{"formula": "HfTi2Ni4As4", "sg": "Pm", "case": "electrons", "xc": "HSE06+SOC", "Seebeck coefficient at 300 K (doping 1e+18 per cm³) [μV/K]": -3, "Seebeck coefficient at 300 K (doping 1e+19 per cm³) [μV/K]": -3, "Seebeck coefficient at 300 K (doping 1e+20 per cm³) [μV/K]": -8, "Seebeck coefficient at 300 K (doping 1e+21 per cm³) [μV/K]": -26}
{"formula": "lacroixite (NaAl(PO₄)F)", "case": "holes", "xc": "r2SCAN+SOC", "Seebeck coefficient at 300 K (doping 1e+18 per cm³) [μV/K]": 672, "Seebeck coefficient at 300 K (doping 1e+19 per cm³) [μV/K]": 474, "Seebeck coefficient at 300 K (doping 1e+20 per cm³) [μV/K]": 282, "Seebeck coefficient at 300 K (doping 1e+21 per cm³) [μV/K]": 124}